A W_Hf center in ordered Hf₀.₅Zr₀.₅O₂ in Pc, monoclinic (polar orthorhombic phase, Hf and Zr in alternate (001) planes, charge 0, spin 1, about C1 symmetry, nucleus: O with 1 W at 2.04 Å, 1 Hf at 2.13 Å and 1 Zr at 2.16 Å, 2.04 Å from the atom with the most spin) was studied in r²SCAN on HSE06 geometries, where its C_Q(¹⁷O) equals 2.70 MHz and its spin-up minus spin-down electron count in the atom's Voronoi cell equals 0.077 electrons.
C on Si's site next to Ti on Si's site in β-Si3N4 in P63/m (net spin 0 μB at charge -2 and 1 μB at charge -3, in a metastable form at charge -2) was studied in HSE06 hybrid DFT (remark: it has rearranged away from the named sites; such barriers missed their lab check, and real ones can be far lower), where its classical activation energy for electron capture at charge -2, from the CC diagram equals 0.12 eV and its nonradiative electron capture barrier in the Marcus approximation, charge state -2 before capture equals 0.12 eV.
Within HSE06 hybrid DFT, the Be_Ga–v_O complex in beta-gallium(III) oxide (charge 0, spin 1/2, on the Ga site with 4 O at a mean 1.84 Å and the O site with 3 Ga at a mean 1.91 Å, about Cs symmetry, nucleus: O with 4 Ga at 1.87 to 2.11 Å, 2.01 Å from the atom with the most spin, mean of 2 alike) (remark: this charge is never the stable one) is found to have a spin-up minus spin-down p occupation in the atom's PAW sphere of 0.022 electrons.
isolated Sc atom on free-standing monolayer octahedral (1T) PtSe₂ with one Pt site vacant was studied in r²SCAN+rVV10 (remark: this method missed its lab check; may not be converged; the atom pulls one of the sheet's from its place; a much deeper state that heals the lattice may be missing), where its binding energy at the most stable site, relative to the free atom (positive = bound) equals 10.29 eV, its energy at the most stable site relative to bulk Sc equals -6.09 eV and its energy relative to an adatom on the pristine sheet at its deepest site equals -5.83 eV.
B1-phase GaN with Mg occupying 25% and W occupying 8.33% of cation sites (zero external stress, random alloy modelled by one Ga₃₂Mg₁₂W₄N₄₈ SQS) was studied in DFT-LDA (remark: not checked against measurements), where its lattice constant a equals 4.232 Å.
Within r2SCAN meta-GGA, Rh₂Si in Pnma, orthorhombic (Co₂Si-type, b < a < c, uniaxial tension along [100], all other stress components relaxed) (remark: this method missed its lab check) is found to have a theoretical tensile strength, taken at the first true-stress peak of 11.8 GPa and a σ_ideal/E of 0.126.
Rh(EtCp)(cod) adsorbed on Rh(211) precovered with 7.3 CO per nm² (1.78 nm² cell, cod: 1,5-cyclooctadiene) was studied in r²SCAN+rVV10//rev-vdW-DF2 (remark: the same calculation in rev-vdW-DF2 missed its lab check on clean surfaces; an adsorbate's ring lies on the surface, and has nearly left its metal; an adsorbed state may be short-lived; the slab's lower magnetic state isn't used), where its adsorption energy difference from the bare surface (positive if weaker) equals 1.15 eV.
Within transition-state theory on HSE06-D3(BJ)//r²SCAN+rVV10 with a ωB97M-V cluster correction, the etch step (*O)2SiF2 + HCl(g) → (*O)SiClF2 + *OH (HCl breaking the Si-O back bond; once the site has reacted with 1 HF) on amorphous SiO2 with 4.1 F per nm² (at the Si that starts bonded to F at 1.56, F at 1.57, O at 1.60 and O at 1.60 Å, whose 1.60 Å bond breaks, 1.45 nm² cell) (remark: r2SCAN+rVV10 missed its lab check on barriers; one patch of a glass that a learned potential made; one site of one small amorphous model; the surface is metastable, as it has a lower form) is found to have a decadic logarithm of the barrier-crossing frequency per vacant site in s⁻¹ from the gas at 1 Torr and 25 °C of -18.6, a decadic logarithm of the barrier-crossing frequency per vacant site in s⁻¹ from the gas at 1 Torr and 250 °C of -9.7, a decadic logarithm of the barrier-crossing frequency per vacant site in s⁻¹ from the gas at 1 Torr and 600 °C of -4.9, a log10 of the rate constant in s⁻¹ for passage from the adsorbed state through the TS at 25 °C of -13.5, a log10 of the rate constant in s⁻¹ for passage from the adsorbed state through the TS at 250 °C of -3.1 and a log10 of the rate constant in s⁻¹ for passage from the adsorbed state through the TS at 600 °C of 2.4.
Within DFT-LDA, Na/Ta co-doped CaTiO₃ perovskite (2 Na replacing Ca and 2 Ta replacing Ti per 8 f.u.) (single SQS realization, relaxed to zero stress then held at constant strain, P1 symmetry, a ≤ b ≤ c in the pseudocubic frame, monodomain state at 0 K) (remark: the same calculation in r2SCAN+rVV10 missed its lab check; the perovskite cell's tilts and polarity may come from its cation order; the cell is polar, so this may be a frozen ferroelectric's response; r2SCAN+rVV10 overestimates undoped CaTiO3's permittivity) is found to have an a-axis relative permittivity between −1 and +1 MV/cm of 100, an induced polarization P_ind (1 MV/cm, E ∥ a, stiffer sense) of 8.73 μC/cm2, an energy stored per unit volume at 1 MV/cm along a, in the less easily polarised sense of 4.02 J/cm³, an induced polarization along the a axis at 1 MV/cm for the softer field polarity of 8.84 μC/cm2 and a stored energy density ∫E dP from 0 to 1 MV/cm along a, in the softer sense of 4.08 J/cm³.
Ti(CH3)2Cp2 adsorbed on Si-terminated C54-TiSi2(111) precovered with 13.2 H per nm² (supercell area of 1.82 nm²) was studied in r²SCAN+rVV10//rev-vdW-DF2 (remark: the same calculation in rev-vdW-DF2 missed its lab check on clean surfaces; the surface itself rearranges; the layer rearranges into a lower form than its reference; the layer has a lower arrangement that the search missed; the search may have missed a lower arrangement of the layer; may include a further rebuilding of the surface), where its chemisorption or physisorption energy (negative if bound) equals -0.65 eV and its adsorption energy difference from the bare surface (positive if weaker) equals 0.05 eV.
A W_Hf center in polar orthorhombic hafnia in Pca2₁, orthorhombic (charge -3, spin 1/2, about C1 symmetry, nucleus: O with 3 Hf at 2.03 to 2.15 Å, 3.11 Å from the atom with the most spin) was studied in r²SCAN on HSE06 geometries (remark: the electron may be partly the host's own), where its C_Q(¹⁷O) equals 1.81 MHz and its spin-up minus spin-down electron count in the atom's Voronoi cell equals 0.032 electrons.
Within DD-r²SCAN, the Al_Ga–v_N complex in alpha-gallium(III) nitride (net spin moment: 1 μB for charge +2, 0 μB for charge +1) (remark: one charge is never the lowest (negative U); the pair isn't bound at some charges; from an extrapolated curve; such barriers missed their lab check, and real ones can be far lower) is found to have a classical activation energy for electron capture at charge +2, from the CC diagram of 1.07 eV.
A Ga atom (bonded to 5 O; 3.86 Å from the defect) at an O vacancy holding one H (charge +1; as H on metal; the missing O was bonded to 4 In; nearest metals In at 2.2 Å, In at 2.2 Å, In at 2.4 Å, In at 2.6 Å and In at 3.6 Å) in amorphous indium-gallium oxide (2:1 In:Ga) was studied in LAK on r²SCAN geometries (remark: such values missed their lab check; a learned potential made the glass), where its ⁷¹Ga quadrupole coupling C_Q (eQV_zz/h) equals -23.1 MHz.
Within harmonic transition-state theory on RPBE//rev-vdW-DF2, Ru(C2H5)Cp(CO)2* → Ru(C2H4)Cp(CO)2* + H* on Ru(101̄5) precovered with 8.9 NH per nm² (supercell area of 1.69 nm²) (remark: may be too fast, as any rise to the separated fragments isn't counted) is found to have a log₁₀ of the reaction probability per gas-surface collision at 300 °C, without blocking by the layer of -26.8.
Within rev-vdW-DF2, SiH₂I₂ adsorbed on O-precovered (17.0 nm⁻²) Si-terminated Mo₃Si(110) (supercell area of 1.35 nm²) (remark: the surface itself rearranges; the layer rearranges into a lower form than its reference; it may split as it lands; the layer has a lower arrangement that the search missed; the search may have missed a lower arrangement of the layer; may include a further rebuilding of the surface) is found to have a Bader net charge Q_ads of 0.27 e, a ΔΦ (after minus before adsorption) of -1.30 eV and a maximum harmonic vibrational wavenumber of the adsorbate of 2258 cm^-1.
Within r²SCAN+rVV10 on rev-vdW-DF2 geometries, an ordered monolayer of the aminosilane C15H36N2Si (O-H* + R-SiMe2(NMe2) → O-SiMe2R* + HNMe2, R = 11-aminoundecyl) on hydroxylated α-Al2O3(0001), with 15.3 bridging OH per nm² (2.56 molecules per nm², 2 per cell) (remark: this kind of calculation missed its lab check; such changes were mostly too negative) is found to have a surface-dipole contribution to the work function change on coating (vacuum-level step, no band bending) of 0.54 eV.
Within harmonic transition-state theory on r²SCAN+rVV10//rev-vdW-DF2, IrF* → Ir* + F* on N-precovered Ir(111) (3.9 N/nm²) (supercell area of 1.03 nm²) (remark: the same calculation in rev-vdW-DF2 missed its lab check on clean surfaces' barriers) is found to have a log10 of the rate constant of the forward reaction in s⁻¹ at 200 °C of -3.3, a log10 of the rate constant of the forward reaction in s⁻¹ at 300 °C of -0.5, a log10 of the rate constant of the forward reaction in s⁻¹ at 400 °C of 1.4 and a log₁₀(k_−1/s⁻¹), reverse step, per site with θ = 1 for each reacting adsorbate, T = 300 °C of 10.4.
Within DD-PBE0 on HSE06 geometries, the complex formed by vanadium on the silicon site and a missing carbon atom in 4H-silicon carbide in P6₃mc, hexagonal (4H polytype, charge +2, spin 1/2, on the hexagonal site of C and the quasi-cubic site of Si, about Cs symmetry, nucleus: Si with 4 C at 1.88 to 1.91 Å, 3.31 Å from the atom with the most spin) (remark: the isotropic part lacks core polarization) is found to have a Si-29 contact hyperfine constant of -27.7 MHz and an anisotropic HF interaction constant b for ²⁹Si (defined by A∥ = a + 2b) of -2.02 MHz.
fluorine at the coincidence-lattice interface between the (0001) face of Ru and the (001) face of TiN (most stable solute position, Γ = 1/1.01 atoms/nm², 16:11 interface supercell, twisted by 4.3°, TiN lattice strained 3.1% and -0.2%) was studied in r2SCAN meta-GGA (remark: an idealized interface, with no sites tried inside the TiN), where its solute-to-nearest-Ti distance for the F solute equals 1.94 Å, its solute-to-nearest-Ru distance for the F solute equals 2.53 Å, its atoms-in-molecules (AIM) charge of the F solute atom equals -0.78 e and its Voronoi polyhedral volume of the F solute atom equals 13.8 Å^3.
Within GGA-PBEsol, wurtzite-structure ZnO with 8.33% cation-site occupancy by aluminum and 4.17% charge-compensating metal-site vacancies (fully relaxed, one Zn₄₂Al₄O₄₈ SQS, uniform switching through the layered hexagonal (P6_3/mmc) structure) is found to have a spontaneous polarisation along c, taken as half the switched charge of 85.3 μC/cm2.
Within HSE06 hybrid DFT, a Mn_Ge center in quartz-type germania (each chemical potential set to the energy per atom of the pure element) (remark: a hybrid suits this metal reservoir poorly; not checked against measurements) is found to have a defect formation energy with E_F halfway between the VBM and CBM of 1.28 eV, a ground-state defect charge for E_F − E_V = E_g/2 of 0.00 e, a ΔE_f(q = +1) with the Fermi energy at the VBM of -0.71 eV, a ΔE_f(q = 0) with the Fermi energy at the VBM of 1.28 eV, a ΔE_f(q = -1) with the Fermi energy at the VBM of 4.74 eV and a ΔE_f(q = -2) with the Fermi energy at the VBM of 10.06 eV.
Y on Zr's site in ZrSiO4 in I41/amd (charge 0, spin 1/2, about C1 symmetry, nucleus: Zr with 8 O at 2.06 to 2.31 Å, 2.13 Å from the atom with the most spin) was studied in DD-PBE0 on HSE06 geometries (remark: the defect's images may have set the spin's place), where its C_Q(⁹¹Zr) equals -21.6 MHz and its spin-up minus spin-down electron count in the atom's Voronoi cell equals -0.014 electrons.
the aqueous oxidation of the Si-Si bond of SiH(SiH3)2-SiH3 (a cluster model of silicon) by H2O2 (4 further explicit waters, etchant at 1 mol/L, multistep oxidation) was studied in LC-ωPBE-D3(BJ)/SMD//B3LYP-D4 (remark: this method missed its lab check; no saddle was found, so a constrained structure stands in for it), where its activation free energy from the separated reactants to the first transition state (Si–O bond formation) at 25 °C equals 107.0 kJ/mol.
A C atom (bonded to 3 H and Si; one of 3 alike) of intact adsorbed SiMe3(OMe) on clean cubic TaN(100) in a distorted geometry (surface coverage 0.65 nm⁻²) was studied in r²SCAN on r²SCAN+rVV10 geometries (remark: the thin slab distorts; the surface is metastable, as it has a lower form; at best metastable, as a reacted form is lower), where its ground-state Bader charge of C equals -0.69 e and its spread of initial-state C 1s binding-energy shifts over like sites (maximum minus minimum) equals 0.31 eV.
Within r²SCAN+rVV10//rev-vdW-DF2, the reaction H2* → 2 H* on Al/Ni-terminated NiAl(110) precovered with 7.5 I per nm² (0.94 nm² cell) (remark: the same calculation in rev-vdW-DF2 missed its lab check on clean surfaces' barriers; getting through the layer probably has a higher barrier) is found to have a forward barrier E_a,fwd, referenced to the adsorbed reactant of 0.47 eV, a transition-state energy relative to the separately adsorbed products of 0.63 eV, an energy of the activated complex relative to the reactant in the gas phase of 0.42 eV and a change in apparent activation energy relative to the clean surface, both measured from the gas phase of 0.45 eV.
atomic I adsorbed on Ni/Si-terminated NiSi(111) precovered with 1.7 CH2CHCH2 per nm² (1.16 nm² cell) was studied in rev-vdW-DF2 (remark: this method missed its lab check on clean surfaces), where its chemisorption or physisorption energy (negative if bound) equals -2.89 eV and its adsorption energy difference from the bare surface (positive if weaker) equals -0.09 eV.
Within HSE06 hybrid DFT, an Os_Al center in 2H-aluminum nitride (charge 0, spin 1/2, about Cs symmetry, nucleus: Al with 4 N at 1.88 to 1.90 Å, 3.15 Å from the atom with the most spin, mean of 2 alike) (remark: the isotropic part lacks core polarization) is found to have a ²⁷Al isotropic hyperfine coupling constant of 18.4 MHz and an axial part b of the aluminum-27 hyperfine interaction (A∥ = A_iso + 2b) of 1.07 MHz.
Within BEEF-vdW on rev-vdW-DF2 geometries, an ordered monolayer of the thiol C2H6S (R-SH → RS* + ½ H2, R = ethyl) on unmodified platinum (111) (areal density 5 nm⁻², 1-molecule supercell) (remark: not checked against measurements) is found to have an average reaction energy per adsorbate (uncoated surface and gas as reference, negative = favourable) of -1.08 eV and a work function of the bare surface of 5.92 eV.
Within r2SCAN meta-GGA, a Ga atom (bonded to 4 O at 1.81 to 1.87 Å) in amorphous phase of In-Ga-Zn-O with 1:3:6 cation stoichiometry (sample 8, generated by quenching, no defect introduced) (remark: such values missed their lab check; a learned potential made the glass) is found to have a ⁷¹Ga quadrupole coupling C_Q (eQV_zz/h) of 18.0 MHz and a quadrupole asymmetry parameter η of 0.51.
the reactant complex of the gas-phase protolysis TaH3Cp2 + CH3C(O)OH → TaH3(CH3C(O)O)Cp + CpH (singlet) was studied in PW6B95-D3(BJ)//ωB97X-D3(BJ) (remark: not checked against measurements), where its ΔH_298 with respect to the isolated reactants equals -37.1 kJ/mol.
Within r²SCAN on r²SCAN+rVV10 geometries, a surface Co atom (bonded to 9 Co, and to C of the adsorbate; 0.4 Å above the adsorbate-free surface's top heavy atom) beside intact adsorbed 1,3-dimethylimidazol-2-ylidene on Co(0001) (clean surface) (surface coverage 1.19 nm⁻²) is found to have a ground-state Bader charge of Co of 0.09 e, a Q_Bader of Co (final state, incl. core-hole charge) of 0.00 e, a local spin magnetic moment on Co in the ground state of 1.59 Bohr magnetons and a local spin moment of Co in the presence of the core hole of 0.42 Bohr magnetons.
Within HISS, O-deficient site (V_O) with 2 F added, close to the a-HfO₂/a-SiO₂ interface (a-HfO₂ side of interface 1, d = 2.7 Å) (remark: one site in one model; includes a wider rearrangement of the stack; a lower structure may be missing; not checked against measurements) is found to have a passivation energy gain relative to 2 free F atoms (positive = bound), for charge +2 both with and without the added atoms of 5.91 eV, an E_bind(2 F) referenced to free atoms, positive for binding, at E_F = E_V of a-HfO₂ of 5.91 eV and an energy released on binding 2 free F atoms, for E_F at mid-gap of amorphous HfO₂ of 9.06 eV.